Computed values

Task: estimate the HSE06 on r²SCAN geometries result for an O atom (bonded to 2 In, 1 Ga and 1 Zn at 1.82 to 2.44 Å) in amorphous multicomponent oxide with In, Ga and Zn cations in a mole ratio of 2:1:1 (defect-free, quenched sample 2) (remark: such values missed their lab check; a learned potential made the glass).
Answer: oxygen-17 quadrupolar coupling C_Q 5.02 MHz

Q: What does one-shot HSE06 on r²SCAN+rVV10 orbitals and geometries give for an unsupported (001) nanosheet comprising 8 cationic layers of t-HfO2 (P42/nmc) (indexed on a 3.6 × 3.6 × 5.2 Å cell, with 2 × (O replaced by 2 F) on each face per 25 Å² cell) (remark: not checked against measurements; the film left that phase as it relaxed, and what it became depends on the search)?
A: The area-normalized excess energy ΔE/2A (average of both faces, relative to the crystal and free HF and H2O at 0 K) is -1.204 J/m², the ΔE vs. bulk m-phase (P21/c) and free HF and H2O at 0 K is -83.3 meV per cation and the ΔE_rxn per O exchanged for 2 F (clean-slab reference, HF consumed, H2O formed, negative if favored) is -2.015 eV.

Task: estimate the r²SCAN + T-matrix and Boltzmann transport result for interstitial F in alpha-Al2O3 (R-3c) (charge -1, no free-carrier scattering, 1e20 defects/cm³, 300 K, relaxation-time approximation) (remark: this method missed its lab check on dopants that give free carriers; the defect's scattering is probably a little low).
Answer: phonon frequency at 50% thermal conductivity accumulation 4.3 THz and phonon MFP Λ at κ_cum/κL = 50% 61 nm

Task: estimate the HSE06 hybrid DFT result for V_Si in hafnon (hafnium(IV) silicate) (in its lowest form at each charge) (remark: not checked against measurements).
Answer: trace of the relaxation volume tensor for q = -1, EF at the VBM 4.5 Å3 and defect relaxation volume in charge state -1 at EF = E_CBM 0.5 Å3

Task: estimate the r²SCAN+rVV10 result for an inhibitor layer of butanethiol (bound by BuSH + OH* → C4H9S* + H2O) on disordered RuO2 layer on Ru(0001), with 3.8 OH per nm² (a model of ruthenium's native oxide) (1.57 nm² cell) (remark: this method missed its lab check on layers' densities and losses; its electronic state is in doubt; one patch of a glass that a learned potential made; sensitive to the site).
Answer: coverage at saturation, defined by site exhaustion or by further molecules gaining over 1.0 eV less than the first 3.8 molecules per nm²

Q: What does PBE0-D3(BJ) give for the gas-phase reaction SiHCl3 → SiCl2 + HCl?
A: The ν‡ (magnitude of the imaginary frequency) is 951 cm-1, the Si-H bond length in the transition state (breaking bond) is 1.642 Å, the Si-Cl bond length in the transition state (breaking bond) is 2.518 Å and the forming Cl-H bond distance at the TS is 1.577 Å.

Task: estimate the r²SCAN+rVV10 result for the polar Pca2₁ phase of HfO2 with 3.12 cat.% Sr and compensating vacancies on 1.56% of O sites ((111) film at -2% biaxial strain, one quasi-random Hf31SrO63 cell, uniform polarization reversal with oxygen crossing the cation planes, through Pbcm).
Answer: anion switching displacement relative to the cations (mean) 0.647 Å and Z* of an anion averaged over its travel -2.04 e

Q: What does r²SCAN+rVV10 give for the reaction MoO2Cl* + H2 → MoHOCl(OH)* on amorphous TiO2 with 4.1 OH nm⁻² after the reaction O-H* + MoO2Cl2 → O-MoO2Cl* + HCl (1.46 nm² cell) (remark: not checked against measurements; one patch of a glass that a learned potential made; the precursor's own reaction is doubtful)?
A: The ΔE‡ (from the adsorbed state) is 1.47 eV, the energy of the transition state with respect to the separated reactants is 1.42 eV and the ΔE_rxn (separated reactants → adsorbed products) is 0.04 eV.

Task: estimate the PBE0-D3(BJ)//ωB97X-D3(BJ) result for the gas-phase dissociation TiCp(NH2) → Ti(NH2) + Cp (remark: not checked against measurements).
Answer: D_0 4.30 eV

Q: What does RPBE on r²SCAN geometries give for Na on Ni's site in NiAl (Pm-3m) (remark: not checked against measurements)?
A: The Na impurity formation energy, referenced to bulk Na and bulk Ni is 3.29 eV.

Q: What does B3LYP-D4/C-PCM give for the aqueous cleavage of the Ge-Te bond of GeH2(OH)-TeGeH3 (a cluster model of GeTe) by OH⁻ (3 further explicit waters, etchant at 1 mol/L, direct path with no adduct) (remark: this method missed its lab check)?
A: The Gibbs free energy at 25 °C of the upper point relative to the lower point (points taken from the ωB97M-V barrier) is 50.5 kJ mol⁻¹.

Task: estimate the B2GP-PLYP-D3(BJ)//ωB97X-D3(BJ) result for the gas-phase ion-pair dissociation e⁻ + TeO2Cl2 → TeO2Cl⁺ (rearranged) + Cl⁻ + e⁻ (remark: not checked against measurements).
Answer: 0 K thermochemical threshold energy 8.02 eV

Q: What does r²SCAN+rVV10 give for a surface Si atom (bonded to 4 Ni and Si, and to Sn of the adsorbate; level with the adsorbate-free surface's top heavy atom) beside intact adsorbed SnCl4 on bare NiSi (010) substrate (Pnma axes, b < a, c) (coverage 0.89 per nm²) (remark: the thin slab distorts; the surface is metastable, as it has a lower form; partly dissociated, with a bond stretched by over 18%; at best metastable, as a reacted form is lower)?
A: The length of the shortest silicon–nickel bond is 2.24 Å, the largest bond length d(Si–Ni) is 2.38 Å, the d_Si-Si is 2.45 Å and the surface–adsorbate Si–Sn bond length is 2.74 Å.

Task: estimate the HSE06 hybrid DFT result for the Se_Si–V_Si complex in elemental silicon (Si) (charge -1, spin 1/2, about Cs symmetry, nucleus: Si with 4 Si at 2.36 Å, 4.05 Å from the atom with the most spin, mean of 2 alike) (remark: sensitive to the k-mesh; rough, as it's sensitive to the k-mesh; the isotropic part lacks core polarization).
Answer: ²⁹Si HFC Axx (principal value of smallest magnitude) -13.6 MHz, middle principal silicon-29 HFC value by magnitude -13.9 MHz and largest-magnitude principal component of A(²⁹Si) -20.1 MHz

Task: estimate the optB88-vdW//rev-vdW-DF2 result for cyclo[C(CH2CH3)(SiH)CHCHCHCH](ad) → C2H5C5H4(ad) + SiH(ad) on CoSi2(111) (Si-terminated) (remark: the same calculation in rev-vdW-DF2 missed its lab check; the barrier may be too low, as DFT didn't follow the whole path).
Answer: forward barrier Ea,fwd, referenced to the adsorbed reactant 0.67 eV

Q: What does r2SCAN meta-GGA give for an O atom (bonded to 2 In and 1 Ga at 1.85 to 2.22 Å) in amorphous multicomponent oxide with In, Ga and Zn cations in a mole ratio of 1:1:2 (defect-free, quenched sample 5) (remark: such values missed their lab check; a learned potential made the glass)?
A: The oxygen-17 quadrupolar coupling C_Q is 5.73 MHz and the asymmetry parameter of the nuclear quadrupole interaction is 0.65.